DFT results

Task: estimate the PBEsol result for the (1 1 0) facet of La2ZnIn in P4/mmm, No. 123 (thickness t = 8.0 Å).
Answer: E_surf 0.9 J/m2

Q: What does MACE-MPA-0 (machine-learned potential) give for Co substituting for Ni in Sc3PdNi2 in P4/mmm (1 in 8)?
A: The ΔE_sub is 0.3 eV.

Q: What does HISS give for the (001) surface of Fe2Pd5 in C2/c (7.0 Å film)?
A: The density of electronic states g(E) within roughly 0.2 eV on either side of the Fermi level is 0.266 states/eV per atom and the electron spin polarization in an energy window around E_F is -2.40 %.

Q: What does PET-OMat-S (machine-learned potential) give for the (11-20) facet of In4AlN3P2 in R3m, No. 160 (thickness t = 7.3 Å)?
A: The E_surf is 0.3 J/m2.

Task: estimate the MACE-MPA-0 (machine-learned potential) result for Ta2MoIr3 in Pmc21, No. 26.
Answer: formation energy -0.5 eV per atom

Task: estimate the vdW-DF2 result for a neutral Cu vacancy (next to 3 Ag, 5 Co and 4 Cu) in Co3Ag2Cu3 in Cm (24-atom cell, from the pure elements) (remark: doubtful: it includes the strain energy of another functional's geometry).
Answer: formation enthalpy 0.4 eV

Q: What does PBEsol give for Co2Pt3NiAu2 in P-1, No. 2?
A: The density of electronic states g(E) within roughly 0.4 eV on either side of the Fermi level is 0.986 states/eV per atom, the electron spin polarization in an energy window around E_F is -54.12 % and the largest single-site spin moment (m_max) is 1.936 μ_B.

Task: estimate the r2SCAN result for Mo6C5 in C2/m, No. 12.
Answer: atomic volume 11 A^3/atom

Q: What does r2SCAN give for FeCo2S4 in I41/amd, No. 141?
A: The lattice parameter along the a axis is 6.553 Å and the lattice constant c is 9.267 Å.

Q: What does HSEsol give for the (0 0 1) facet of AuInTe2 in I-42m, No. 121 (thickness t = 6.9 Å)?
A: The electron affinity is 4.0 eV.

Task: estimate the TM result for the (0 0 1) facet of Au8In2Ge in Immm, No. 71 (thickness t = 11.8 Å).
Answer: computed bandgap 0.0 eV

Task: estimate the PBEsol result for a (100) slab of NbPt (ca. 9 Å thick).
Answer: vacuum work function 4.8 eV

Task: estimate the r2SCAN result for the (0 0 1) facet of inverse trirutile Cr2TeO6 (thickness t = 4.6 Å).
Answer: largest single-site spin moment (m_max) 2.466 μ_B

Q: What does r2SCAN50 give for V_{Ba}× (site 2 of 2) in Ba8AgAs5 in I-4, No. 82 (calculated in a cell of 28 atoms)?
A: The computed max. energy gap near E_F is 3.060 eV and the computed E_LUMO − E_HOMO is 3.060 eV.

Task: estimate the SevenNet-0 (machine-learned potential) result for CuBiSF2 in Cmcm (remark: without LO-TO splitting).
Answer: highest Γ-point phonon frequency 404 cm-1

Q: What does BLYP give for V_{O}× in TlSbO3 in R-3, No. 148 (30 atoms per supercell, pure elements as reference) (remark: doubtful: it includes the strain energy of another functional's geometry)?
A: The formation enthalpy is 2.5 eV.